compound & space group & functional & result \\
\hline
MnHf2Mg & P4/mmm, #123 & DFT-r2SCAN & shortest Hf–Mn distance 2.72 angstrom; shortest Mg–Hf distance 3.11 angstrom \\
RhNbP2 & Pnma, #62 & DFT-r2SCAN & avg. Bader vol. (Nb) 12.5 Å^3; avg. Bader vol. (Rh) 14.9 Å^3; avg. Bader vol. (P) 15.6 Å^3 \\
Ba10N5IBr4 & R-3m, #166 & r²SCAN+rVV10 & E_above_hull 1 meV atom⁻¹; cohesive energy of the solid 4.14 eV atom⁻¹; mass per unit volume 5.36 g cm⁻³; ΔEf with SOC -1.456 eV atom⁻¹ \\
ZnCu8Y3 & R3m, #160 & DFT-r2SCAN & Vzz(Zn) -0.24 ×10²¹ V/m²; asymmetry parameter of the electric field gradient at Zn 0.00; size of the Zn NMR quadrupolar coupling CQ 0.697 MHz; Zn NQR frequency ν_NQR (highest line) 0.209 MHz \\
Ni6Zr3Si2 & Im-3m, #229 & DFT-r2SCAN & intraband plasma frequency 2.28 eV; root mean square (RMS) electron velocity on the Fermi surface 1.84 ×10⁵ m/s; bulk resistivity × electron mean free path 19.6 ×10⁻¹⁶ Ω m²; transport spin polarization Pt -9 % \\
CsH2BrF8 & C2/m, #12 & DFT-r2SCAN & effective mass of holes in the b direction 3.5 m₀; hole effective mass mh* at 7° from [100] 43 m₀ \\
IrCo2Pa & P4/mmm, #123 & DFT-r2SCAN & local magnetic moment on Pa -0.43 μB; local magnetic moment on Co 1.11 μB; local magnetic moment on Ir 0.14 μB \\
GaSrF5 & P2_12_12_1, #19 & DFT-r2SCAN & electron effective mass m* 0.58 m₀ \\